First-principles data

compound, symmetry, theory, absorption of a small sphere in water (400 to 700 nm) [μm²/μm³], absorption of a small sphere in water (700 to 1350 nm) [μm²/μm³]
Sc6Pd5Ag, "Immm, orthorhombic", DFT (r2SCAN), 31, 6.7
BaYB12, "P4/mmm, tetragonal", DFT (r2SCAN), 4.6, 21
Ti3Mo2Au, "P4/mmm, tetragonal", DFT (r2SCAN), 12, 4.3
CaYPtAu, "Amm2, orthorhombic", DFT (r2SCAN), 22, 7.0
ZnGa, "C2/m, monoclinic", DFT (r2SCAN), 4.8, 1.8
Er4Ni13C4, "Cmmm, orthorhombic", DFT (r2SCAN), 18, 5.7
Ti2AsTe2, R-3m, r²SCAN+rVV10, 12, 5.5
BaPdGaAl, "R3m, rhombohedral", DFT (r2SCAN), 28, 8.1
Hf4GeN2, "Cmcm, orthorhombic", DFT (r2SCAN), 17, 5.1
Rh2FeAl, "Fm-3m, cubic", DFT (r2SCAN), 9.5, 4.4
SrLa7, "Fm-3m, cubic", DFT (r2SCAN), 16, 3.6
Ba2CuZnSn2, P-6m2, DFT (r2SCAN), 21, 5.9
Ba2PdPtCu6, "R-3m, rhombohedral", DFT (r2SCAN), 20, 4.0
Y4Se3S, "Pm-3m, cubic", DFT (r2SCAN), 59, 3.4
HfGeS, I4/mmm, DFT (r2SCAN), 11, 8.5
Mg6NiAg5, "Immm, orthorhombic", DFT (r2SCAN), 13, 3.5
ZnGa5Al2, "P-1, triclinic", DFT (r2SCAN), 2.0, 0.54
Ba2Pd2Ga, "C2/c, monoclinic", DFT (r2SCAN), 24, 6.0
Cs4AuSe, "I4_1/amd, tetragonal", DFT (r2SCAN), 5.2, 9.8
TaCuSn2, "P4/nmm, tetragonal", DFT (r2SCAN), 9.6, 2.8
ScPdGa3, "Pm-3m, cubic", DFT (r2SCAN), 14, 4.7
La4C2Cl5, "Immm, orthorhombic", r²SCAN+rVV10, 14, 5.7
TiTa5Nb2, I4/mmm, DFT (r2SCAN), 18, 3.6
Ba2Pt3Zn6, "P-62m, hexagonal", DFT (r2SCAN), 21, 5.1